Calculated properties

SrCF (space group C2/m) by PET-MAD-S 1.6 (machine-learned potential) → VRH shear modulus G 19.80 GPa, VRH-averaged elastic modulus E 53.38 GPa, polycrystalline Poisson's ratio ν (Hill average) 0.348, polycrystalline longitudinal sound velocity 4.780 km s⁻¹, polycrystalline shear wave velocity 2.310 km s⁻¹, Debye temperature (elastic) 296.6 K